Calculated properties

crystal & space group & system & method & ionization energy [eV] \\
\hline
Ir$_2$ZnS$_4$ (001) surface & C2/m & - & DFT (r2SCAN) & 4.54 \\
Ca$_2$Cs$_7$H$_{11}$ (10-1) surface & C2/m & - & r²SCAN+rVV10 & 3.78 \\
AlCdLiP$_2$ (102) surface & I2$_1$2$_1$2$_1$ & - & DFT (r2SCAN) & 5.06 \\
K$_2$Ge$_2$SiO$_7$ (001) surface & P2$_1$ & - & r²SCAN+rVV10 & 3.98 \\
OsRuTe$_4$ (110) surface & P2/m & - & r²SCAN+rVV10 & 4.82 \\
Sc2Hf3N6 & C2/m & (131) surface & DFT (r2SCAN) & 4.18 \\
TaKN$_2$ (10-14) surface & R-3m & - & r²SCAN+rVV10 & 3.31 \\
GaBe$_2$Si$_2$N$_5$ (010) surface & Cc & - & DFT (r2SCAN) & 5.98 \\
GeSbI & R-3m & (0001) surface & r²SCAN+D4 & 5.41 \\
Sn$_2$InSe$_2$Br (001) surface & P2$_1$/m & - & r²SCAN+rVV10 & 4.42 \\
SnPdK$_2$Se$_4$ (100) surface & I4/mcm & - & DFT (r2SCAN) & 5.53 \\
ReCuO$_4$ (010) surface & P2/c & - & r²SCAN+U+rVV10 & 5.71 \\